Computed values

Within PET-OMat-S (machine-learned potential), ordered Sn0.5Ge2.5C in Cmm2 (at 2 GPa) is found to have a lowest optical-branch frequency at the BZ center (negative for an imaginary mode) of 78.46 cm-1.

Within DFT-PBEsol, CdHg2Te3 in I-4m2 is found to have a lowest optical-branch frequency at the BZ center (negative for an imaginary mode) of 22.19 cm-1.

Within PET-OMat-S (machine-learned potential), Li2Mg2SbAs in P4mm is found to have a lowest optical-branch frequency at the BZ center (negative for an imaginary mode) of -95.07 cm-1.

YFe2Ga2C in P4/mmm (under biaxial strain of +3% in the (001) plane) was studied in DFT-PBEsol, where its lowest optical-branch frequency at the BZ center (negative for an imaginary mode) equals 131.7 cm-1.

Within DFT-PBEsol, Ag2ZnSnS3Se in Cm is found to have a lowest optical-branch frequency at the BZ center (negative for an imaginary mode) of 39.60 cm-1.

Within DFT (LDA), RbVCl3 in P6_3/mmc (remark: not the ground state) is found to have a lowest optical-branch frequency at the BZ center (negative for an imaginary mode) of 52.43 cm-1.

Within B3LYP+SOC, Ba3Al2MoO9 in P-3m1 (at 2 GPa) is found to have a lowest optical-branch frequency at the BZ center (negative for an imaginary mode) of -66.57 cm-1.

Within MACE-MPA-0 (machine-learned potential), Na2Pd3O4 in Immm (under uniaxial strain of -1% in the [001] direction) is found to have a lowest optical-branch frequency at the BZ center (negative for an imaginary mode) of 77.61 cm-1.

Within DFT-PBEsol, ZrPtAg2 in Cmcm is found to have a lowest optical-branch frequency at the BZ center (negative for an imaginary mode) of 32.45 cm-1.

Within SevenNet-0 (machine-learned potential), GeTe3 in P4/mmm is found to have a lowest optical-branch frequency at the BZ center (negative for an imaginary mode) of -81.48 cm-1.

Within DFT (r2SCAN), Na4HF3 in Pm-3m is found to have a lowest optical-branch frequency at the BZ center (negative for an imaginary mode) of 143.8 cm-1, a mean clamped-ion dielectric constant of 2.012, an isotropically averaged refractive index n(λ → ∞) of 1.419 and a signed birefringence (nε − nω) of 0.000.

Within HISS, CaCoRuGe2 in I-4m2 is found to have a lowest optical-branch frequency at the BZ center (negative for an imaginary mode) of 160.2 cm-1.

Zr3CoNi2Si3 in P-62m was studied in PET-OMat-S (machine-learned potential), where its lowest optical-branch frequency at the BZ center (negative for an imaginary mode) equals 141.9 cm-1.

CaMgPH in R-3m was studied in DFT-PBEsol, where its lowest optical-branch frequency at the BZ center (negative for an imaginary mode) equals 126.8 cm-1.

Within DFT (r2SCAN), AgSnGaF6 in P3 (+3% equibiaxial strain in (0001), other strain components zero) is found to have a lowest optical-branch frequency at the BZ center (negative for an imaginary mode) of 69.42 cm-1, a mean clamped-ion dielectric constant of 2.888, an isotropically averaged refractive index n(λ → ∞) of 1.700 and a signed birefringence (nε − nω) of -0.093.

Within MACE-MPA-0 (machine-learned potential), V2CO in P4/mmm (remark: not the ground state) is found to have a lowest optical-branch frequency at the BZ center (negative for an imaginary mode) of -250.1 cm-1.

V3PtN in Pm-3m was studied in PET-MAD-S 1.6 (machine-learned potential), where its lowest optical-branch frequency at the BZ center (negative for an imaginary mode) equals 157.7 cm-1.

TaNi5 in F-43m (under uniaxial strain of +1.2% in the [111] direction) was studied in PET-MAD-S 1.6 (machine-learned potential), where its lowest optical-branch frequency at the BZ center (negative for an imaginary mode) equals 99.04 cm-1.

Within HISS, MnSi2 in P6422 (remark: doubtful) is found to have a lowest optical-branch frequency at the BZ center (negative for an imaginary mode) of 90.13 cm-1.

Within DFT (r2SCAN), La2O3 in R-3c is found to have a lowest optical-branch frequency at the BZ center (negative for an imaginary mode) of 111.2 cm-1, an isotropic average of the lattice thermal conductivity tensor at room temperature of 5.419 W/(m·K), a lattice thermal conductivity perpendicular to the c axis at room temperature of 5.793 W/(m·K), a c-axis phonon thermal conductivity κph at room temperature of 4.669 W/(m·K) and an orientation-averaged phonon thermal conductivity at room temperature for isotopically pure material of 5.419 W/(m·K).

Within hybrid DFT (HSE06), Gd3GaO in Pm-3m (remark: not the ground state) is found to have a lowest optical-branch frequency at the BZ center (negative for an imaginary mode) of 68.80 cm-1.

Within hybrid DFT (HSE06), LuMnNO in P4/mmm (remark: not the ground state) is found to have a lowest optical-branch frequency at the BZ center (negative for an imaginary mode) of 98.96 cm-1.

Hf4IrAu in P4/mmm (+2% uniaxial strain along [001]) was studied in PET-OMat-S (machine-learned potential), where its lowest optical-branch frequency at the BZ center (negative for an imaginary mode) equals 60.86 cm-1.

PtCo2 in Cmcm was studied in DFT-PBEsol, where its lowest optical-branch frequency at the BZ center (negative for an imaginary mode) equals 98.42 cm-1.